Calculations on a La atom occupying a Ba lattice site in cubic BaF7Ta (Pa-3) (4b position, fractional coordinates 0.5, 0.5, 0.5) with r2SCAN with HSE06 band edges (remark: further charges may be stable) yield a unpaired electrons (charge +1) of 0.00 and a unpaired electrons (charge 0) of 1.
Calculations on La on Nb's site in fergusonite LaNbO4 (C2/c) with r2SCAN with HSE06 band edges (remark: further charges may be stable) yield a unpaired electrons (charge +2) of 0.00, a unpaired electrons (charge -1) of 1 and a unpaired electrons (charge -2) of 0.00.